Simulation summary

the Ag<sub>3</sub>Cu<sub>4</sub> (100) surface (#139) (4.2 Å slab) was studied in r2SCAN, where its mean nearest-neighbor separation equals 2.537 Å, its film thickness (nucleus to nucleus) equals 2.938 Å and its separation of the closest pair of atoms equals 2.411 Å.
Within r2SCAN, the Sc<sub>2</sub>PBi (11-20) surface (#160) (5.6 Å slab) is found to have a mean nearest-neighbor separation of 2.635 Å, a film thickness (nucleus to nucleus) of 4.320 Å and a separation of the closest pair of atoms of 2.507 Å.
the Ti<sub>3</sub>CrN<sub>4</sub> (11-20) surface (#166) (5.9 Å slab) was studied in PBEsol (remark: doubtful), where its mean nearest-neighbor separation equals 1.957 Å, its film thickness (nucleus to nucleus) equals 4.422 Å and its separation of the closest pair of atoms equals 1.883 Å.
the Ti<sub>4</sub>MoCo<sub>3</sub> (110) surface (#123) (8.5 Å slab) was studied in r2SCAN, where its mean nearest-neighbor separation equals 2.470 Å, its film thickness (nucleus to nucleus) equals 6.730 Å and its separation of the closest pair of atoms equals 2.345 Å.